When Ir on Ga's site in GaAlSb2 [P-4m2] (an ordered alloy, with the pure elements as reservoirs) is calculated with rev-vdW-DF2 with HSE06 band edges (remark: a lower state may be missing; not checked against measurements), the formation energy with Fermi level in mid gap is 2.10 eV and the most stable charge with Fermi level in mid gap is 0.00 e.

When an O atom (bonded to 4 In; 2.51 Å from the defect) at interstitial H (charge +1; as a hydroxyl; nearest metals In at 2.6 Å, In at 2.6 Å, In at 2.6 Å, In at 2.8 Å and Zn at 2.8 Å) in amorphous InZnO_x (In/Zn = 5/1) is calculated with LAK on r2SCAN geometries (remark: such values missed their lab check; a learned potential made the glass; includes a lasting rearrangement of the glass; the sign means little, as η is near 1), the quadrupole coupling C_Q of ¹⁷O is 1.25 MHz.

We ran LAK ΔSCF on r2SCAN geometries on the amorphous phase of In-Ga-Zn-O with 1:2:1 cation stoichiometry (pristine, quenched model 7) (remark: such values missed their lab check; a learned potential made the glass) and found that its change in the mean binding-energy difference O 1s less In 3d (relative to crystalline In2O3) is 0.28 eV, its change in the mean binding-energy difference O 1s less Ga 2p (relative to crystalline β-Ga2O3) is -0.16 eV and its change in the mean binding-energy difference O 1s less Zn 2p (relative to crystalline ZnO) is -0.21 eV.

When the recoil ejection of Si from the surface of amorphous SiO2 with 4.1 Si-CH3 per nm² (kick along the outward normal to the Si atom, which has 4 Si-O bonds to the surface and lies 5.60 Å below the highest atom, 1.45 nm² cell at 0 K, one trajectory after a recoil of 28.22 eV) is calculated with r2SCAN molecular dynamics (remark: a learned potential made the glass), the force pulling the Si back (at 3.97 fs) is 12.12 eV/Å, the force pulling the Si back (at 8.38 fs) is 4.71 eV/Å, the force pulling the Si back (at 12.32 fs) is 6.46 eV/Å, the force pulling the Si back (at 17.44 fs) is 6.44 eV/Å, the force pulling the Si back (at 23.29 fs) is 6.07 eV/Å and the force pulling the Si back (at 30.13 fs) is 5.48 eV/Å.

When interstitial H in non-crystalline Sn-Zn oxide of metal ratio Sn:Zn = 1:1 (site average) is calculated with DD-PBE0 (remark: a learned potential made the glass; not checked against measurements; only 5 of 18 sites gave a value; in r2SCAN it would probably ionise first at most sites; a larger cell would probably lower r2SCAN's barrier at some sites), the lowest single-hop barrier (charge -1, from H on metal to a hydroxyl) is 0.80 eV.

We ran r2SCAN+rVV10 on a shorted capacitor of wurtzite Al0.67Sc0.33N (0001) on Al(111) and under Ru(0001) (8 cation planes thick, ordered alloy with zigzag chains of the rarer cation, fcc Al and hcp Ru strained to fit the film, abrupt single-domain model, polarized toward the top interface) (remark: the same calculation in HSE06 missed its lab check; an electrode reconstructed) and found that its electron barrier (interface that the polarization points away from) is 1.10 eV, its electron barrier (interface that the polarization points toward) is 1.84 eV, its hole barrier (interface that the polarization points away from) is 2.34 eV and its hole barrier (interface that the polarization points toward) is 1.60 eV.

When Hf0.5Zr0.5O2 in the polar orthorhombic (Pca2₁) phase with anion-site N (3.12%) and compensating vacancies on 1.56% of the O sites (film orientation (001), -2% biaxial strain, Hf16Zr16O61N2 simulation cell, one quasi-random structure) is calculated with r2SCAN+rVV10, the effective coordination number of N is 3.9 and the mean bond length of N is 2.116 Å.

We ran HSE06 on a defect pair of the As vacancy and a Be dopant on a B site in c-BAs (most favourable atomic arrangement for each defect charge) (remark: not checked against measurements) and found that its relaxation volume (charge 0) is -2.4 Å³, its slope of the formation energy with tensile biaxial strain in the (001) plane (charge 0) is 33 meV/%, its slope of the formation energy with tensile strain under uniaxial stress along [110] (charge 0, minimum over orientations) is -9 meV/% and its slope of the formation energy with tensile strain under uniaxial stress along [110] (charge 0, maximum over orientations) is 41 meV/%.

When a polar Pca2_1 ZrO2(111) slab between the (0001) faces of two ruthenium electrodes shorted together (6 cation planes thick, hcp Ru strained to fit the film, abrupt single-domain model, polarization counted from cubic fluorite, with 1/2 F added for each outermost cation at its top interface, polarized away from the top interface) is calculated with PBEsol on r2SCAN+rVV10 geometries (remark: not checked against measurements; includes any change in the interface's reconstruction), the energy change from the stoichiometric interface (relative to F2 at 0 K, uncorrected) is -2.99 eV per F added.

We ran RPBE//rev-vdW-DF2 on the reaction MoOCl4* → MoCl4* + O* on Mo(321) precovered with 5.4 Al per nm² (1.11 nm² cell) (remark: the clean surface's value is doubtful) and found that its energy of the transition state less that on the clean surface, both relative to the gas is 1.76 eV.

We ran r2SCAN+rVV10 on Si(111), with one OH on each top Si atom, after replacing 5.2 OH per nm² by Cl (1.15 nm² cell) and found that its mean Bader charge (added Cl bonded to 1 Si) is -0.76 e and its mean Cl-Si bond length (added Cl bonded to 1 Si) is 2.074 Å.

We ran r2SCAN ΔSCF on C on Al's site next to La on Al's site in α-Al2O3 [R-3c] (charge +1, atom: O with 1 C at 1.29 Å, 1 Al at 2.02 Å and 1 La at 2.58 Å, 1.3 Å from the defect) (remark: such values missed their lab check) and found that its core-level O 1s binding-energy shift (relative to the perfect crystal) is 2.83 eV, its initial-state part of the O 1s shift (relative to the perfect crystal) is 2.91 eV and its final-state (screening) part of the O 1s shift (relative to the perfect crystal) is -0.08 eV.

When a Cl atom (bonded to Si) of intact adsorbed SiMe2Cl2 on NiSi(010) (clean surface, Pnma indexing, b = shortest axis) (coverage = 0.89/nm2) is calculated with r2SCAN ΔSCF on r2SCAN+rVV10 geometries (remark: not checked against measurements; the thin slab distorts; the surface is metastable, as it has a lower form; at best metastable, as a reacted form is lower), the core-level Cl 2p3/2 binding-energy shift (relative to Cl bonded to Si in gaseous SiMe2Cl2, after adding the adsorbate-free surface's work function) is -0.69 eV, the initial-state part of the Cl 2p3/2 shift (relative to Cl bonded to Si in gaseous SiMe2Cl2, after adding the adsorbate-free surface's work function) is 1.26 eV and the final-state (screening) part of the Cl 2p3/2 shift (relative to Cl bonded to Si in gaseous SiMe2Cl2, after adding the adsorbate-free surface's work function) is -1.95 eV.

When the gas-phase protolysis NbI5 + HN(CH3)2 → Nb(N(CH3)2)I4 + HI is calculated with r2SCAN-D4 on a saddle from the learned potential OrbMol-v2 (remark: not checked against measurements; DFT didn't confirm this saddle), the transition-state electronic energy relative to the separated reactants (singlet path, step 1 of 2) is -3.6 kJ/mol.

We ran PBEsol on zinc- and antimony-doped TiO2 anatase (2 Zn and 4 Sb in place of titanium in 12 formula units) (lowest arrangement found, stress-free, space group Cc, the ideal anatase cell's axes a ≤ b) (remark: not checked against measurements) and found that its lattice constant a is 3.846 Å, its lattice constant b is 3.861 Å, its lattice constant c is 9.837 Å and its volume per formula unit is 36.52 Å³.

We ran r²SCAN on the recoil ejection of H from the surface of H-terminated 4H-SiC(0001) with one H bonded to every topmost Si (outermost H coordinated to 1 Si of the surface, kicked straight out along the normal, lateral cell area 0.98 nm², 0 K) (remark: Bader's method divides the host's own bonds unreliably) and found that its mean Bader charge of the Si bonded to it (before the kick) is 2.69 e.